First-principles data

Crystal	Space group	Case	Method	Remark	Result
ScIn3Ga2N6	P3m1	neutral nitrogen vacancy (V_N) (site 3 of 6), supercell of 36 atoms	DD-r2SCANH	doubtful: the moment doesn't fit the electron count, so bands are partly filled on this k-mesh	computed largest spacing between adjacent energy levels near the Fermi level 1.734 eV; computed gap between the highest occupied and lowest unoccupied levels 0.000 eV; total magnetic moment per cell 0.556 μB; highest spin magnetic moment among all atomic sites 0.060 μB
Hf4GaSnN2	P-6m2	neutral interstitial oxygen atom (O_i), 32 atoms per supercell, pure elements as reference	MACE-MPA-0 (machine-learned potential)	-	E_form -3.97 eV
HgGa4As4S	R3m	(11-20) surface, 6.0 Å film	hybrid DFT (HSE06)	-	CBM depth below vacuum 4.40 eV
PdAg2F5	C2/c	(100) surface, 10.0 Å film	DFT (PBEsol)	-	work function 5.53 eV